First-principles data

With r²SCAN+U, we obtain for LiMnCrF6 (P-421m, no. 113) a ρ of 3.68 g/cm³ and a decomposition energy ΔEd (compound minus competing phases) of 41 meV atom⁻¹. When LiMnCrF6 (trigonal, P321) is measured, the density is 3.698 g/cm³ (X-ray density).
Calculations on MgNi4O8 (R-3m, no. 166) with r²SCAN+U yield a ρ of 4.76 g/cm³.
With r²SCAN+U, we obtain for Al7CrO10(OH)4 (P21, no. 4) a ρ of 3.88 g/cm³ and a decomposition energy ΔEd (compound minus competing phases) of 24 meV atom⁻¹.
Calculations on BaSrMnO3(OH) (P21, no. 4) with r²SCAN+rVV10 yield a ρ of 5.46 g/cm³ and an E_coh of 5.16 eV per atom.
Calculations on ZnCo4S5 (Cmc21, no. 36) with r²SCAN+rVV10 yield a ρ of 4.21 g/cm³, a decomposition energy ΔEd (compound minus competing phases) of 42 meV atom⁻¹ and an E_coh of 4.25 eV per atom.
Calculations on Cu3TeS3Cl (R3m, no. 160) with DFT (PBE) yield a ρ of 4.53 g/cm³, a decomposition energy ΔEd (compound minus competing phases) of 28 meV atom⁻¹ and an E_coh of 3.18 eV per atom.
Calculations on Ba2GaUO6 (Fm-3m, no. 225) with r²SCAN+U yield a ρ of 7.80 g/cm³.
With r²SCAN+rVV10, we obtain for LiY2PS2 (P-3m1, no. 164) a ρ of 3.67 g/cm³, a decomposition energy ΔEd (compound minus competing phases) of 10 meV atom⁻¹ and an E_coh of 5.38 eV per atom.
Calculations on KAuI3 (P21/c, no. 14) with DFT (PBE) yield a ρ of 4.84 g/cm³, a decomposition energy ΔEd (compound minus competing phases) of -10 meV atom⁻¹ and an E_coh of 2.24 eV per atom.
With r²SCAN+rVV10, we obtain for KMnCrTe2 (I-4m2, no. 119) a ρ of 4.75 g/cm³, a decomposition energy ΔEd (compound minus competing phases) of 24 meV atom⁻¹ and an E_coh of 3.35 eV per atom.
Calculations on MgCoRh2 (Fm-3m, no. 225) with r2SCAN meta-GGA yield a ρ of 8.72 g/cm³, a decomposition energy ΔEd (compound minus competing phases) of 44 meV atom⁻¹, an E_coh of 4.54 eV per atom and a N(EF) of 0.95 per eV per atom.
With r²SCAN+rVV10, we obtain for Na2SnSe3 (C2/m) a ρ of 4.62 g/cm³, a decomposition energy ΔEd (compound minus competing phases) of -24 meV atom⁻¹ and an E_coh of 3.26 eV per atom. In experiments on Na2SnSe3 (orthorhombic), the density is 3.86 g/cm³ (single crystal, calculated from X-ray cell).